First-principles data

When Zn₂TeO₅ (C2/c) is calculated with r2SCAN, the formation energy is -1.37 eV/atom.

When the Fe-Co-Al compound Fe₂Co₃Al (P-3m1) is calculated with r2SCAN, the shear modulus is 123 GPa and the Young's modulus is 308 GPa.

We ran r2SCAN on the Sc-Zr compound ScZr (P-6m2) and found that its density is 4.72 g/cm³, its energy above competing phases is 37 meV/atom, its cohesive energy is 4.83 eV/atom and its states at Fermi level is 1.26 per eV per atom.

We ran PBEsol+DMFT at 600 K with a fixed double counting, paramagnetic on the Ti-Mn-Cu compound Ti₅Mn₄Cu (P4/mmm) and found that its paramagnet's gap by DMFT is 0.0 eV, its mass enhancement by DMFT is 1.46, its electronic heat capacity coefficient γ by DMFT, per formula unit is 37.5 mJ/(mol K²), its largest instantaneous local moment along one axis by DMFT is 2.15 μB and its paramagnet's largest lasting local moment along one axis by DMFT is 0.82 μB.

We ran G0W0 from r2SCAN on AgMg2GaTe4 (I-4) and found that its least direct gap by G0W0 from r2SCAN is 2.39 eV and its excess of the least direct gap over the band gap by G0W0 from r2SCAN is 0.00 eV.

We ran r2SCAN on the lanthanum platinum silicide LaPt₂Si (Cmcm) and found that its density is 11.57 g/cm³, its energy above competing phases is -30 meV/atom, its cohesive energy is 6.22 eV/atom and its states at Fermi level is 0.57 per eV per atom.

We ran HSE06 on ordered ZnTe₀.₂Se₀.₈ (I-4m2) and found that its calculated band gap is 2.07 eV.

We ran r2SCANh on BaSrMgTeO₆ (F-43m) and found that its volume is 12.9 Å³/atom.